Cu in Fm-3m, W-N pair (W on Cu's site and interstitial N), 108-site supercell / DFT (r2SCAN) (remark: not checked against measurements; only an order of magnitude, with no vibrational entropy) / common logarithm of the equilibrium pair formation constant at 100 °C (pairs over the product of unbound solutes, each normalised per host atom, at infinite dilution): 19.1 / common logarithm of the equilibrium pair formation constant at 400 °C (pairs over the product of unbound solutes, each normalised per host atom, at infinite dilution): 10.9